DFT results

trigonal In2Ge3Te3O18 (P321, trigonal); r2SCAN; formation enthalpy: -1.42 eV per atom
tetragonal LaMgPbSb (P4/nmm, tetragonal); r2SCAN; cell volume per atom: 28.8 Å3/atom